* (110)-oriented CaLaZnIn surface in F-43m, d_slab = 5.3 Å: vdW-DF3-opt1 average DOS within approximately ±0.2 eV of the Fermi level 0.776 states/eV per atom
* Zr5Sn3C in P6_3/mcm, Sn_Zr⁰ (8-fold site), 36-atom simulation cell: HISS (remark: doubtful: the average over energy may be far from the value at the Fermi level itself, and can even change the other way) average DOS within approximately ±0.4 eV of the Fermi level 0.364 states/eV per atom
* PdAu4SnAs2 in Immm: DFT (PBEsol) ΔE_f -0.02 eV/atom
* (0001)-oriented RhAl3 surface in P6_3/mmc, d_slab = 15.5 Å: PET-MAD-S 1.6 (machine-learned potential) γ_surf 1.61 J/m2
* MnV2ZrO6 in R3, H_i⁰, 40-atom simulation cell: DFT (PBEsol) M_tot per cell 3 Bohr magnetons, maximum local spin moment 3.980 Bohr magnetons
* Au4Cu2Li3 in C2/m: PET-OMAD-S (machine-learned potential) Debye temperature from elastic wave velocities 231.3 K
* (110)-oriented VMnRuCo surface in F-43m, d_slab = 8.2 Å: TM (remark: doubtful: it includes the strain energy of another functional's geometry) γ_surf 2.97 J/m2
* (010)-oriented InSbTe4 surface in C2/m, d_slab = 4.3 Å: DFT (PBEsol) CBM depth below vacuum 4.13 eV
* Cr2CoGe in F-43m, Al_Ge, 1/8 substitution: DFT (PBEsol) (remark: doubtful) average DOS within approximately ±0.4 eV of the Fermi level 0.969 states/eV per atom, DOS spin polarization near E_F 66.27 %, M_tot per cell 7.335 Bohr magnetons, maximum local spin moment 1.619 Bohr magnetons
* defect antifluorite Li6CoO4, S_O, 1/16 substitution: DD-RSH-CAM theoretical widest DOS gap near the Fermi level E_F 6.013 eV, theoretical energy gap between occupied and unoccupied states 6.013 eV, M_tot per cell 12 Bohr magnetons, maximum local spin moment 2.723 Bohr magnetons
* Zr2ZnAl in I4/mmm: DFT-LDA average DOS within approximately ±0.2 eV of the Fermi level 0.767 states/eV per atom, avg. Fermi velocity v_F 3.900 10⁵ m/s
* (11-20)-oriented Al2AsSb surface in P3m1, d_slab = 8.3 Å: DFT (PBEsol) ionisation energy 5.15 eV
* Rh5CoAl4, (110) film, about 8 Å thick, with Cu for the outermost Al: r2SCAN meta-GGA average DOS within approximately ±0.2 eV of the Fermi level 0.665 states/eV per atom, DOS spin polarization near E_F -14.44 %, maximum local spin moment 2.436 Bohr magnetons
* TaPO5 in P4/nmm, Vac_P⁰, 28-atom simulation cell: DFT (PBEsol) M_tot per cell 5 Bohr magnetons
* SnS2 in R-3m, Fe substituting for Sn (site 1 of 2), 1 in 12: PBEsol+DMFT largest long-lived d-shell local moment in the paramagnetic state 2.272 Bohr magnetons, largest equal-time local magnetic moment of any d shell 2.605 Bohr magnetons
* NbRuNiAl in I-4m2, neutral Al-on-Ni antisite, 32-atom cell, from the pure elements: HSE06 hybrid DFT (remark: doubtful: it includes the strain energy of another functional's geometry) formation enthalpy 0.38 eV